Compound; Symmetry; System; experimental value; Method; Remark; Result
CrIr3 intermetallic; Pm-3m; (111) face, slab thickness = 8.7 Å; -; GGA-PBEsol; -; work function Φ 5.4 eV
hexagonal ZnS; -; Ag substitutional on Zn, 1-in-18 replacement; undoped ZnS (2H, P63mc): band gap 3.91 eV (2 K, gap at Gamma); r2SCAN+rVV10; -; "calculated largest spacing between adjacent energy levels near the Fermi level 2.489 eV; calculated energy of the lowest unoccupied state relative to the highest occupied state 0.000 eV"
ScCu9Al2 intermetallic; C2/m; neutral Al antisite on the Cu site (7-fold site), 36-atom cell, chemical potentials of the pure elements; -; mBEEF; doubtful: it includes the strain energy of another functional's geometry; ΔEf -0.7 eV
PbGeSn2Se3Te; Amm2; -; -; r2SCAN+rVV10; -; formation enthalpy -0.4 eV/atom
TiGe3O8; Pmmm; Sb substituting for Ge (site 2 of 3), 1 in 9; -; SevenNet-0 (machine-learned potential); -; ΔE_sub 1.2 eV
Zn5SSe2Te2; Cm; -; -; r²SCAN; -; volume 24 A^3/atom
Cu8In; I4/mmm; (100) surface, 11.6 Å film; -; GGA-PBEsol; -; work function Φ 4.5 eV
RhCo2Al3 intermetallic; P4/mmm; neutral vacancy on the Rh sublattice, cell size N_atoms = 24; -; r²SCAN; -; "D(E) averaged from about 0.4 eV below to about 0.4 eV above EF 0.353 states/eV per atom; spin polarization near the Fermi level 35.25 %; total spin magnetic moment of the cell 2.704 μ_B; highest spin magnetic moment among all atomic sites 0.508 μ_B"
Zr3NbBi intermetallic; C2/m; -; -; GGA-PBEsol; -; lowest ω_opt(Γ) (< 0 if imaginary) 49.53 cm^-1
LaAgGa6 intermetallic; P4/mmm; neutral vacancy on the Ag sublattice, cell size N_atoms = 32; -; HSE; -; D(E) averaged from about 0.4 eV below to about 0.4 eV above EF 0.233 states/eV per atom
GeP; R3m; atomically thin sheet, 3-layer slab; -; HSE06+D3(BJ); doubtful; ionization energy 5.3 eV
YAsO; Cm; F substituting for O, 1 in 10; -; GGA-PBEsol; doubtful; D(E) averaged from about 0.4 eV below to about 0.4 eV above EF 0.148 states/eV per atom
Ti13Si3; Pmm2; neutral Ti vacancy (site 7 of 9), 32-atom cell, Si-rich; -; r²SCAN; -; ΔEf 1.2 eV
KBS2; R-3c; -; -; HSE12s; -; calculated band gap 3.9 eV
hafnium palladium silicide HfPd2Si2; I4/mmm; neutral vacancy on the Hf sublattice, cell size N_atoms = 25; -; GGA-PBEsol; -; D(E) averaged from about 0.4 eV below to about 0.4 eV above EF 0.522 states/eV per atom
Fe5Si; Cmmm; Sn substituting for Si, 1 in 6; -; MS-B86bl; -; "D(E) averaged from about 0.4 eV below to about 0.4 eV above EF 0.775 states/eV per atom; spin polarization near the Fermi level -0.19 %; total spin magnetic moment of the cell 60.84 μ_B; highest spin magnetic moment among all atomic sites 2.335 μ_B"
Ti3GaC; C2/m; (110) surface, 8.9 Å film; -; PET-MAD-S 1.6 (machine-learned potential); -; γ_surf 2.6 J m⁻²
barium rhodium fluoride BaRh2F12; P-1; -; -; HISS; -; "calculated energy of the lowest unoccupied state relative to the highest occupied state 3.079 eV; highest spin magnetic moment among all atomic sites 1.220 μ_B"
LaRu2SiAs; I4mm; (100) face, slab thickness = 12.6 Å; -; HSE; doubtful: it includes the strain energy of another functional's geometry; γ_surf 1.9 J m⁻²
Co2Ag3Cu3 intermetallic; C2/m; -; -; GGA-PBEsol; -; "lattice constant a 4.620 Å; b-axis length 2.662 Å; unit cell dimension c 17.35 Å; crystal density 9.880 g cm⁻³; average nearest-neighbor distance 2.598 Å; mean interatomic distance between cobalt and its 12 nearest neighbouring atoms 2.633 Å"
rubidium barium tantalum oxide RbBa2TaO5; Immm; (100) face, slab thickness = 6.1 Å; -; HSE; -; calculated smallest valence-to-conduction band gap at the same k-point 3.120 eV
ScZrNi2; Fm-3m; (110) surface, 4.5 Å film; -; GGA-PBEsol; -; D(E) averaged from about 0.2 eV below to about 0.2 eV above EF 0.887 states/eV per atom
FeAl6; Cmcm; Sn substituting for Al (site 1 of 3), 1 in 24; -; DFT-LDA; doubtful: it includes the strain energy of another functional's geometry; ΔE_sub 1.0 eV
Zr2AgIn intermetallic; I4/mmm; neutral Zr antisite on the In site, 32-atom cell, chemical potentials of the pure elements; -; DFT-LDA; doubtful: it includes the strain energy of another functional's geometry; ΔEf 1.3 eV
tantalum tungsten vanadium sulfide Ta2WVS8; Pmm2; -; -; r2SCAN+D3(BJ); doubtful; spin polarization near the Fermi level -22.49 %
sodium aluminum selenide NaAlSe2; C2/c; -; -; HSE; -; "lattice constant a 8.737 Å; b-axis length 9.290 Å; unit cell dimension c 6.227 Å; crystal density 3.401 g cm⁻³; average nearest-neighbor distance 2.534 Å; β angle of the conventional unit cell 126.5 °"
orthorhombic FeSi2; -; Rh substitutional on Fe (site 2 of 2), 1-in-8 replacement; -; r²SCAN; -; "lattice constant a 9.924 Å; b-axis length 7.752 Å; unit cell dimension c 7.811 Å; mean distance between the dopant and its 8 nearest neighbours 2.457 Å; lattice volume change on a per-atom basis 2.471 %"
sodium titanium oxide Na2TiO3; C2/c; -; Na2TiO3 (phase not stated): formation enthalpy -380 kcal/mol (298 K); SevenNet-0+D3(BJ) (machine-learned potential); -; formation enthalpy -2.5 eV/atom
Mg6Pt2Ag intermetallic; P-3m1; -; -; PET-MAD-S 1.6 (machine-learned potential); -; formation enthalpy -0.5 eV/atom
NbCoAl intermetallic; I4mm; Ta substitutional on Nb, 1-in-9 replacement; -; r²SCAN; -; ΔE_sub 0.0 eV
HgZn4SeS3Te; Pm; -; -; Stillinger-Weber (force field); -; volume 23 A^3/atom
hafnium aluminum germanide Hf4AlGe7; C2; neutral vacancy on the Hf sublattice (next to 2 Al and 8 Ge), 48-atom cell, chemical potentials of the pure elements; -; PET-MAD-S 1.6 (machine-learned potential); -; ΔEf 2.4 eV